Computed values

HSE06+D3 run on Kr (Im-3m) finished: conduction-band effective mass = 0.53 m₀ [lab value: Kr (solid, Fm-3m): electron mass = 0.5 m_e (from Wannier series of methyl iodide impurity, impurity absorption spectra)]